Simulation summary

When the etch step (*O)2SiF2 + HF(g) + H2O(g) → (*O)SiF3 + *OH + H2O(g) (HF breaking the Si-O back bond, with H2O as the proton's relay; once the site has reacted with 1 HF) on amorphous SiO2 with 1.4 free OH per nm² (at the Si that starts bonded to F at 1.58, F at 1.58, O at 1.59 and O at 1.61 Å, whose 1.61 Å bond breaks, 1.45 nm² cell) is calculated with rev-vdW-DF2//r2SCAN+rVV10 (remark: not checked against measurements; one patch of a glass that a learned potential made; one site of one small amorphous model; the surface is metastable, as it has a lower form), the total binding energy of the two coadsorbed reactants relative to the free molecules and surface (negative if bound) is -1.26 eV and the E(adsorbed products) − E(separated reactants) is -1.40 eV.